Computed values

When VMoS4 (space group P-6m2) is calculated with r2SCAN+rVV10, the V–S nearest-neighbor distance is 2.36 Å and the Mo–S nearest-neighbor distance is 2.40 Å.

When BaCa2PtO5 (space group Immm) is calculated with DFT-r2SCAN, the shear modulus of elasticity is 72.4 GPa, the Young's modulus E is 183 GPa, the negative ratio of transverse to axial strain is 0.27, the mass per unit volume is 6.46 g/cc, the incompressibility K is 129 GPa and the universal anisotropy index (5G_V/GR + KV/KR − 6) is 0.91.

We ran r2SCAN+rVV10 on Ag5SiTe6 (space group C2/m) and found that its occupied Te 5p band center relative to the Fermi level is -3.03 eV.

When C20H22Br2I2N8O4S2 (space group P-1) is calculated with r2SCAN+rVV10, the theoretical minimum direct band gap with spin-orbit coupling is 2.27 eV.

We ran DFT-HSE06 on Na3Ag(NO3)4 (space group R32) and found that its theoretical band gap Eg is 4.24 eV.

When Sr3Ru2Sn7 (space group Cmmm) is calculated with DFT-r2SCAN, the resistivity–mean free path product along the worst axis is 46.0 ×10⁻¹⁶ Ω m².

We ran r2SCAN+U+rVV10 on CsTi2Cl7 (space group P21/m) and found that its conduction-band density-of-states effective mass is 11 m_e, its conduction band effective density of states Nc at room temperature is 9.6e+20 per cm³, its energy offset of the next same-spin conduction band is 0.11 eV, its hole density-of-states effective mass is 26 m_e, its valence-band effective DOS at room temperature is 3.3e+21 per cm³ and its ΔE to next VB (same spin) is 0.01 eV.

We ran r2SCAN+rVV10 on Na2Ce2USe6 (space group C2/m) and found that its ΔE to next VB (same spin) is 0.58 eV and its E_VBM − E_VBM(opposite spin) is 0.02 eV.

When LaBiO3 (space group Pnma) is calculated with r2SCAN shifted to the HSE06 gap + spin-orbit coupling, the lowest photon energy with direct absorption coefficient α_dir ≥ 1 μm⁻¹ is 3.84 eV, the theoretical blueshift of the absorption onset from the bandgap is 0.35 eV, the lowest photon energy with direct absorption coefficient α_dir ≥ 10 μm⁻¹ is 4.03 eV, the α_direct at λ = 589 nm is 0.00 per μm and the theoretical maximum power conversion efficiency of a 0.5 μm thick solar cell from direct absorption is 0.4 %.

We ran r2SCAN+rVV10 on CsCrSe3 (space group P-1) and found that its conduction-band density-of-states effective mass is 3.6 m_e, its conduction band effective density of states Nc at room temperature is 1.7e+20 per cm³, its energy offset of the next same-spin conduction band is 0.14 eV, its mh is 3.5 m_e, its hole density-of-states effective mass is 4.9 m_e and its valence-band effective DOS at room temperature is 2.7e+20 per cm³.

When Ca2IrGe2 (space group P4/mbm) is calculated with DFT-r2SCAN, the interband contribution to ε2 at 3 eV is 16 and the interband contribution to ε2 at 5 eV is 8.7.

When Li2ScReN4 (space group I2_12_12_1) is calculated with DFT-r2SCAN, the ΔHf is -0.93 eV per atom.

When ScMnFeC2 (space group I-4m2) is calculated with DFT-r2SCAN, the Curie temperature is 527 K, the mean-field ordering temperature is 802 K, the Weiss temperature θW is 802 K and the magnon bandwidth is 444 meV.

When LaCu2Sb2O4Te2 (space group I4/mmm) is calculated with r2SCAN+rVV10, the width of the hyperbolic region is 0.39 eV and the average interband dielectric loss factor ε″ over the 800–2500 nm band is 9.2.

When KGaSnTe3 (space group Cmcm) is calculated with r2SCAN+rVV10, the perceptual lightness L* is 67, the CIELAB a* is 1, the CIE 1976 b* coordinate is -2 and the metric chroma C*ab is 2.

We ran DFT-r2SCAN on Rb6CdF8 (space group Fm-3m) and found that its conduction-band density-of-states effective mass is 0.57 m_e, its conduction band effective density of states Nc at room temperature is 1.1e+19 per cm³, its energy separation between the two lowest conduction bands is 2.09 eV, its hole density-of-states effective mass is 44 m_e, its valence-band effective DOS at room temperature is 7.4e+21 per cm³ and its energy separation ΔE to the next valence band is 0.00 eV.

When BaCaFe4O7 (space group Cc) is calculated with r2SCAN+U, the ΔHf is -2.10 eV per atom.

When RbAg2NbCl8 (space group P-1) is calculated with r2SCAN+rVV10, the Rb 4p electron count per atom (filled states) is 6.0, the occupied Rb 4p band centre relative to the VBM is -10.08 eV, the Ag 4d electron count per atom (filled states) is 9.9, the occupied Ag 4d band centre relative to the VBM is -2.41 eV, the Nb 4d electron count per atom (filled states) is 3.5 and the Cl 3p electron count per atom (filled states) is 5.4.

We ran r2SCAN+rVV10 on Ag6TcCl12 (space group R-3) and found that its main component Vzz of the EFG tensor at Ag is -3.33 ×10²¹ V/m², its (Vxx − Vyy)/Vzz at the Ag site is 0.99, its main component Vzz of the EFG tensor at Tc is 0.16 ×10²¹ V/m², its (Vxx − Vyy)/Vzz at the Tc site is 0.00, its unsigned quadrupole coupling constant (QCC) of Tc is 0.506 MHz and its highest ν_NQR(Tc) is 0.084 MHz.

When C7H8O2S (space group P-1) is calculated with r2SCAN+rVV10, the C–H nearest-neighbor distance is 1.08 Å, the C–O nearest-neighbor distance is 1.23 Å, the NN C–C separation is 1.37 Å and the C–S nearest-neighbor distance is 1.70 Å.

When cesium hexachlorotitanate(III) (Cs3TiCl6) (space group C2/c) is calculated with r2SCAN+U+rVV10, the valence-band effective DOS at room temperature is 5.2e+20 per cm³, the ΔE to next VB (same spin) is 0.00 eV and the E_VBM − E_VBM(opposite spin) is 1.76 eV.

We ran r2SCAN+rVV10 on RbLiSeCl6 (space group P312) and found that its Se–Cl nearest-neighbor distance is 2.42 Å, its Li–Cl nearest-neighbor distance is 2.52 Å and its Rb–Cl nearest-neighbor distance is 3.23 Å.

We ran DFT-r2SCAN on Y2Ni4Al3 (space group Cmce) and found that its width of the hyperbolic region is 0.00 eV and its average interband dielectric loss factor ε″ over the 800–2500 nm band is 40.

When La3RhSn3Ge2 (space group P-62m) is calculated with DFT-r2SCAN, the dip position in the reflection spectrum is 620 nm and the reflectance at the dip is 49 %.

When ZrRhIrZn (space group F-43m) is calculated with DFT-r2SCAN, the Zn 3d electron count per atom (filled states) is 10 and the occupied Zn 3d band center relative to the Fermi level is -7.32 eV.

When Sc2CS (space group R-3m) is calculated with DFT-HSE06, the theoretical band gap Eg is 0.22 eV.

We ran DFT-r2SCAN on AgAl11O17 (space group Cmcm) and found that its r2SCAN-calculated gap in the absence of spin-orbit effects is 3.75 eV.

We ran r2SCAN+rVV10 on CsNaPtSb2 (space group Cmcm) and found that its theoretical minimum direct band gap with spin-orbit coupling is 0.66 eV.

We ran r2SCAN+rVV10 on NH4CuPO4·H2O (space group Pmn2_1) and found that its a-axis electron effective mass is 2.1 m_e and its me* along c is 6.5 m_e.

We ran DFT-r2SCAN on TiRhPt6 (space group P4/mmm) and found that its total magnetic moment per atom is 0.00 Bohr magnetons per atom.

When Ga2SeO6 (space group P42/mnm) is calculated with DFT-r2SCAN, the energy separation ΔE to the next valence band is 0.38 eV.

When Ca2Ag3ZnAl4 (space group P-4m2) is calculated with DFT-r2SCAN, the main component Vzz of the EFG tensor at Ca is 1.15 ×10²¹ V/m², the (Vxx − Vyy)/Vzz at the Ca site is 0.13, the unsigned quadrupole coupling constant (QCC) of Ca is 1.13 MHz, the highest ν_NQR(Ca) is 0.242 MHz, the main component Vzz of the EFG tensor at Zn is -1.18 ×10²¹ V/m² and the (Vxx − Vyy)/Vzz at the Zn site is 0.00.